{"compound": "monoclinic ZrSn3S8", "space_group": "P2/m, No. 10", "method": "PBE+D3(BJ)", "cell volume per atom [Å³ per atom]": 22.4}
{"compound": "monoclinic BiTaSe4", "space_group": "Cm, No. 8", "method": "PBE+D3(BJ)", "cell volume per atom [Å³ per atom]": 25.1}
{"compound": "rhombohedral CoNiSi2As2", "space_group": "R3m, No. 160", "method": "GGA-PBE", "cell volume per atom [Å³ per atom]": 14.9}
{"compound": "Fe3Co2Ni", "space_group": "P-3m1", "method": "MEAM (force field)", "cell volume per atom [Å³ per atom]": 11.6}